First-principles data

## Al2O3 on In0.5Ga0.5As(110), As atom (bonded to 2 Ga at 2.42 to 2.49 Å and 1 In at 2.56 Å; 0.8 Å into the In0.5Ga0.5As from the interface) in a stack
hybrid DFT (HSE06) results
remark: one small model of the interface; the alloy is an ordered stand-in
arsenic partial atomic charge (IAO scheme, ground state): -0.29 e